Simulation summary

With PET-MAD-S 1.6 (machine-learned potential), we obtain for Ge4SSeTe2 [Fmm2] a cell volume per atom of 25 Å³ per atom.
Experimentally, W (Im-3m) has a density of 19.3 g/cm³ (bulk). Calculations on W [Im-3m] with DFT-PBEsol (remark: doubtful) yield a volumetric mass density of 19.41 g cm⁻³, a mean distance to the closest neighbouring atom of 2.734 angstrom and a mean distance d_avg of the 12 nearest atoms from the W site of 2.875 angstrom.
Calculations on TiTa7 [P4/mmm] (-1% uniaxial strain along [001]) with MACE-MPA-0 (machine-learned potential) yield a cell volume per atom of 18 Å³ per atom.
With HISS, we obtain for Ti2ZnGa3 [Cmmm] (-1.5% uniaxial strain along [100]) a cell volume per atom of 15 Å³ per atom.